Formula  Symmetry  Method  Atomic volume [Å3/atom]
MgZn$_{3}$AlAsS$_{4}$  P1  r²SCAN  20.9
Ti$_{2}$GeTe$_{2}$  P$\bar{3}$c1  r²SCAN+D4  23.9
Sc$_{2}$TiN$_{3}$  I4/mmm  r²SCAN  10.7
Pt$_{3}$GeBi$_{5}$  P31m  r²SCAN+rVV10  24.7
Ga$_{15}$SbAs$_{16}$  I$\bar{4}$3m  r²SCAN  23.4
ZnMo6S14Cl10  R3m  r²SCAN+D4  25.4
Y$_{5}$Ni$_{8}$Rh$_{4}$  I$\bar{4}$m2  PBEsol  16.0
Li$_{2}$Si$_{4}$O$_{9}$ (lithium tetrasilicate)  P$\bar{1}$  r²SCAN  12.3